Calculated properties

NdCoSi2 in Cmcm was studied in RPBE (remark: −2.33 eV and −2.04 eV on other faces), where its chlorine adsorption energy calculated with the RPBE functional equals -1.52 eV. The (10-10) surface of InSbO2 in P63/mmc was studied in RPBE, where its chlorine adsorption energy calculated with the RPBE functional equals -0.78 eV.